MS2 predicts that a freestanding sheet of ordered GaSe0.5S0.5 (remark: doubtful) has an ionization potential of 6.40 eV.